Simulation summary

AuSn2In2 [C2], Li substituting for Au (site 1 of 2), 1 in 6 by r²SCAN => average DOS within approximately ±0.4 eV of the Fermi level 0.387 states/eV per atom
ScZrGa$_2$Ge$_2$ [C2, no. 5], Mn$_{\mathrm{Sc}}$, substitution level 1/6 by GGA-PBEsol => average DOS within approximately ±0.4 eV of the Fermi level 0.435 states/eV per atom, spin polarisation near the Fermi level 2.16 %, total magnetic moment per cell 2.518 Bohr magnetons, maximum local spin moment 2.840 Bohr magnetons
ZrTa$_2$Mo$_3$C$_6$ [P2/m, no. 10] by rSCAN => average DOS within approximately ±0.4 eV of the Fermi level 0.395 states/eV per atom
Sn$_2$Si$_2$S$_2$Te$_3$Se$_3$, 2D sheet by GGA-PBE => average DOS within approximately ±0.4 eV of the Fermi level 0.221 states/eV per atom
Hf$_2$TaNbN$_4$ [P3m1, no. 156], Zr$_{\mathrm{Ta}}$, substitution level 1/4 by GGA-PBE => average DOS within approximately ±0.4 eV of the Fermi level 0.293 states/eV per atom
WSTe [P3m1, no. 156], P$_{\mathrm{Te}}$ (site 1 of 4), substitution level 1/12 by PBE+D3(BJ) (remark: doubtful) => average DOS within approximately ±0.4 eV of the Fermi level 0.184 states/eV per atom
HfNbV$_2$O$_8$ [Pmmm, no. 47] by GGA-PBEsol => average DOS within approximately ±0.4 eV of the Fermi level 0.519 states/eV per atom, spin polarisation near the Fermi level 88.96 %, maximum local spin moment 1.352 Bohr magnetons
Ti$_3$Rh$_5$ [Pbam, no. 55] by PW91 (remark: doubtful: the average over energy may be far from the value at the Fermi level itself, and can even change the other way) => average DOS within approximately ±0.4 eV of the Fermi level 0.537 states/eV per atom
MoCrC$_2$ [P6$_3$/mmc, no. 194], Mo$_{\mathrm{Cr}}^{×}$, 32-atom supercell by GGA-PBEsol => average DOS within approximately ±0.4 eV of the Fermi level 0.370 states/eV per atom
Na$_2$CdPb [F-43m, no. 216] by GGA-PBEsol => average DOS within approximately ±0.4 eV of the Fermi level 0.206 states/eV per atom
LiGaGe [F-43m, no. 216] by DFT-LDA => average DOS within approximately ±0.4 eV of the Fermi level 0.067 states/eV per atom
Ta2W3C2N3 [P3m1] by PW91 => average DOS within approximately ±0.4 eV of the Fermi level 0.175 states/eV per atom
VMoSTe$_3$ [P3m1, no. 156], S$_{\mathrm{Mo}}^{×}$, 24-atom supercell by rVV10 => average DOS within approximately ±0.4 eV of the Fermi level 0.582 states/eV per atom, spin polarisation near the Fermi level -6.98 %, total magnetic moment per cell 4.466 Bohr magnetons, maximum local spin moment 0.876 Bohr magnetons
ZrTaSnSe$_6$ [P3m1, no. 156], Sn$_{\mathrm{Zr}}^{×}$, 36-atom supercell by rev-vdW-DF2 (remark: doubtful) => average DOS within approximately ±0.4 eV of the Fermi level 0.299 states/eV per atom
epsilon-HfH2 [I4/mmm], neutral H interstitial, 48-atom cell by rSCAN => average DOS within approximately ±0.4 eV of the Fermi level 0.190 states/eV per atom
Pd$_2$GeSi [Pmn2$_1$, no. 31] by DFT-LDA => average DOS within approximately ±0.4 eV of the Fermi level 0.280 states/eV per atom